vdW-DF-C09 run on Ca2PtO4 in Pbam, (100)-oriented surface, 5.7 Å thick layer finished: EA = 3.26 eV
TASK run on CaMgS2, (001)-oriented film, film thickness ~8 Å, plane indexed on the ordered lattice, Cd replacing the outermost Mg atoms finished: EA = 1.43 eV
HISS run on Ga2Te5, ultrathin sheet finished: EA = 3.88 eV
DFT (PBEsol) run on CaTi2WO8 in C2/m, (100)-oriented surface, 10.5 Å thick layer finished: EA = 5.02 eV
r2SCAN+D3(BJ)-ATM run on Ag2GeSSe2 in Cmc21, (100)-oriented surface, 18.2 Å thick layer finished: EA = 4.65 eV
HISS run on Mo4S5Se2Te in Pm, ultrathin sheet, layer number N = 1 (remark: doubtful) finished: EA = 3.66 eV
rev-vdW-DF2 run on Bi2Sb4SeTe8 in Cm, ultrathin sheet, 2 monolayers (remark: doubtful) finished: EA = 4.59 eV
mBEEF run on InSnSe3 in P-31m, ultrathin sheet, layer number N = 1 finished: EA = 4.84 eV